DFT results

We ran PBEsol ΔSCF on r2SCAN+rVV10 geometries on a C atom (in C5H7O2; bonded to O and 2 C; one of 2 alike) of reacted acetylacetone (enol) (split into C5H7O2 (on Si) and H (on O)) on dried amorphous SiO2, with strained, exposed Si and 1.4 free OH per nm² (coverage 0.69 per nm²) (remark: its lab check passed, but had no case like this; one small patch, and a learned potential made the glass; the surface is metastable, as it has a lower form; other products may be lower; less sure, as electrons probably drifted into a level that the hole pulls down) and found that its core-level C 1s binding energy (from the vacuum level of the adsorbate-free surface, calibrated to one measured line) is 293.49 eV.